{"formula": "(13-3) Rb3Sc8S12 surface", "sg": "C2/m", "xc": "DFT-r2SCAN", "surface energy [J/m²]": 0.43}
{"formula": "HgTe2", "sg": "P3221", "xc": "r2SCAN+rVV10", "weighted surface energy of the Wulff shape [J/m²]": 0.32, "largest {hkl} Wulff area fraction [%]": 43, "particle flatness (Wulff model)": 1, "equilibrium crystal shape (ECS) elongation": 1.44, "Wulff shape sphericity Ψ": 0.90, "energy of formation for a particle 5 nanometres in size [eV per atom]": 0.011}
{"formula": "Gd2Pt", "sg": "Pnma", "case": "H at an interstitial site (H_i)", "xc": "DFT-r2SCAN", "single-atom hydrogen binding energy in the host [eV]": 0.60, "change in cell volume induced by one extra hydrogen atom [Å3]": 2.4, "change in total cell magnetisation on addition of one hydrogen atom [μ_B]": -0.35}
{"formula": "MgZn3O4", "sg": "Pmn21", "xc": "r2SCAN+rVV10", "atomic volume [Å³/atom]": 11.7}